Computed values

HISS predicts that Pd on Zr's site in monoclinic ZrO2 (P21/c) (net spin 2 μB at charge +2 and 1 μB at charge +1, in a metastable form at charge +2) (remark: the same atoms are lower as another defect; the host also self-traps holes; such values missed their lab check) has a vertical photoionisation energy for hole release from charge state +2 of 2.18 eV. DD-PBE0 on HSE06 geometries predicts that an In_Si-Crᵢ pair in Si (charge +1, spin 2, about Cs symmetry, nucleus: Si with 3 Si at 2.34 to 2.37 Å, 1 In at 2.58 Å and 1 Cr at 2.85 Å, 2.85 Å from the atom with the most spin) (remark: the isotropic part lacks core polarization) has a ²⁹Si isotropic hf coupling (Axx + Ayy + Azz)/3 of -4.36 MHz and a ²⁹Si dipolar hyperfine coupling T (A∥ = a_iso + 2T) of -2.06 MHz. HSE06 on r2SCAN geometries predicts that an O atom (bonded to 1 In, 1 Ga and 1 Zn; 2.94 Å from the defect) at interstitial H (charge -1; as H on metal; nearest metals Zn at 1.7 Å, Zn at 1.7 Å, Zn at 3.1 Å, Zn at 3.1 Å and Zn at 3.3 Å) in a-InGaZnO (In:Ga:Zn = 1:3:6) (remark: such values missed their lab check; a learned potential made the glass; usually not the lowest form at this charge) has a ¹⁷O quadrupolar coupling constant C_Q of 3.74 MHz. harmonic transition-state theory on rev-vdW-DF2 gives the reaction Ni(dmap)2* → Ni(CH3N(CH3)CHCH(CH3)O)(dmap)* + H* on Ni/Si-terminated NiSi(111) precovered with 3.9 I per nm² (1.54 nm² cell, dmap: 1-dimethylamino-2-propoxide) (remark: this method missed its lab check on clean surfaces' barriers; the barrier may be far too high, as the path may not begin at the reactant's lowest pose; the layer rearranges into a higher form than its reference, and a lower one may exist; any barrier to entering the layer is left out; may be too fast, as any rise to the separated fragments isn't counted) a log10 of the reactive sticking coefficient at 300 °C, neglecting site blocking by the layer of 0.0. binary-encounter-Bethe (BEB) theory on Hartree-Fock orbitals with an ωB97M-V threshold gives gaseous BMe2(OSiMe3) (name: dimethyl(trimethylsiloxy)borane) (remark: this method missed its lab check) a σ_max (total electron-impact ionization) of 20.3 Å². DD-PBE0 on HSE06 geometries predicts that Ga on As's site next to a vacancy of As in zinc-blende GaAs (F-43m) (charge +2, spin 1/2, about Cs symmetry, nucleus: Ga with 3 As at 2.43 to 2.47 Å and 1 Ga at 2.46 Å, 2.46 Å from the atom with the most spin, mean of 2 alike) (remark: probably depends on the cell's size) has an atomic spin population (Voronoi partitioning) of 0.115 electrons. rev-vdW-DF2 predicts that the reaction Co(acac)3* → Co(acac)2* + acac* on Si-terminated CoSi2(111) precovered with 16.1 Si per nm² (1.49 nm² cell, acac: acetylacetonate) (remark: this method missed its lab check on clean surfaces' barriers; the barrier may be far too high, as the path may not begin at the reactant's lowest pose; DFT didn't follow the whole path) has an activation energy from the adsorbed reactant of 1.73 eV and a transition-state energy referenced to the vapor-phase reactant of 0.05 eV. HSE06 hybrid DFT predicts that Os_Al in AlN (total magnetic moment 2 μB for q = -1 and 3 μB for q = -2) (remark: a lower electronic state was found; such energies were too low in their lab check) has a Franck-Condon photoionization energy for electron release from charge -2 of 2.06 eV and a vertical transition energy for radiative hole capture, initial charge state -2 of 3.53 eV. DD-PBE0 on HSE06 geometries predicts that a W_Hf-Y_Hf pair in m-HfO₂ (charge -1, spin 1, about C1 symmetry, nucleus: Y with 7 O at 2.17 to 2.36 Å, part of the defect, 3.31 Å from the atom with the most spin) (remark: hardly checked against measurements for such a metal; the isotropic part lacks core polarization) has a ⁸⁹Y isotropic hyperfine coupling constant of -1.39 MHz and an A_dip(⁸⁹Y) (A∥ = A_iso + 2A_dip) of -0.15 MHz. r2SCAN with HSE06 band edges gives Auᵢ in ordered In₀.₁₂₅Al₀.₈₇₅N (Cm) (ordered alloy, elemental reference states for all atomic chemical potentials) (remark: a lower state may be missing; not checked against measurements) a formation energy (EF = Eg/2) of 6.16 eV and a favored charge state for the Fermi level at the gap center of 1 e. r2SCAN ΔSCF gives a Ga atom (neighbours O at 1.86, 1.87 and 1.90 Å; H at 1.57 Å; nearest metal Zn at 2.99 Å; 1.57 Å from the defect) at an O vacancy holding two H (charge +2; as one H on metal and a hydroxyl; the missing O was bonded to 2 Ga and 1 Zn; nearest metals Ga at 1.6 Å, Zn at 2.7 Å, Ga at 2.8 Å, Ga at 2.8 Å and Ga at 3.1 Å) in a-InGaZnO (In:Ga:Zn = 1:2:1) (remark: not checked against measurements; a learned potential made the glass; without the cell's charged background, about 0.2 eV higher per unit of positive charge) a Ga 2p chemical shift in binding energy, referenced to the average of all Ga sites in the defect-free film of 0.18 eV. r2SCAN meta-GGA predicts that an O atom (bonded to 1 In and 3 Zn at 1.91 to 2.19 Å) in amorphous indium zinc oxide with an atomic In:Zn ratio of 1:1 (defect-free quenched configuration #7) (remark: such values missed their lab check; a learned potential made the glass) has a ¹⁷O quadrupolar coupling constant C_Q of -2.66 MHz and an EFG tensor asymmetry of 0.68.